DFT results

With mTASK, we obtain for orthorhombic GaPt$_{10}$Ir$_2$Mn$_3$ in Pmm2 (closely spaced dopants) a DOS near E$_F$ (about ±0.4 eV) of 0.622 states/eV per atom, a spin polarization near E$_F$ of 9.75 %, a net μ$_{spin}$ per cell of 13.46 μB and a maximum local spin moment of 4.364 μB.
With HSE06, we obtain for a neutral vacant Ti site (site 1 of 2) in rhombohedral InTi$_3$S$_6$ in R$\bar{3}$ (40-atom supercell) (remark: doubtful) a DOS near E$_F$ (about ±0.4 eV) of 0.096 states/eV per atom.
Calculations on Mn replacing Ru in tetragonal Ru$_2$MgGe$_2$ in I4/mmm (1 out of 10) with r²SCAN+rVV10 (remark: doubtful: it includes the strain energy of another functional's geometry) yield a ΔE$_{sub}$ of 0.42 eV.
With HSE06, we obtain for orthorhombic GaLaCaSi in Amm2 a DOS near E$_F$ (about ±0.4 eV) of 0.360 states/eV per atom.
Calculations on Sb replacing Zn in monoclinic BiZnAg in C2/m (1 out of 8) with SCAN+rVV10 yield a DOS near E$_F$ (about ±0.4 eV) of 0.296 states/eV per atom.
Calculations on a neutral vacant S site (site 1 of 3) in rhombohedral Zn$_8$S$_3$Se$_5$ in R3m (48-atom supercell) with DD-r²SCANH+SOC yield a theoretical largest energy gap near the Fermi level of 2.356 eV and a theoretical energy gap between occupied and unoccupied states of 2.356 eV.
Calculations on tetragonal Mn$_4$WTi$_5$ in P4/mmm with HSE06 yield a theoretical band gap E$_g$ of 0.00 eV.
With PBEsol, we obtain for Li4Ge2S5O in Cm a harmonic mean of the directional hole effective masses of 0.885 m_e and a formation energy referenced to the Imm2 phases of Li$_2$GeO$_3$ and Li$_2$GeS$_3$ of 77.13 meV per atom.
With r²SCAN, we obtain for K2NaSbCl6 in R3 an a of 7.467 Å and a lattice parameter c of 18.32 Å.
Calculations on tetragonal Pd$_9$Nb$_2$Y in I4/mmm with HISS yield a DOS near E$_F$ (about ±0.4 eV) of 0.268 states/eV per atom.
Calculations on rhombohedral AlIn$_6$P$_2$As$_5$ in R3m with MACE-MPA-0 (machine-learned potential) yield an incompressibility of 59 GPa.
Calculations on a (11$\bar{2}$0) slab of hexagonal IrMn$_2$N in P$\bar{6}$m2 (11.9 Å thick film) with HSE06 (remark: doubtful: it includes the strain energy of another functional's geometry) yield a surface energy γ of -3.91 J/m².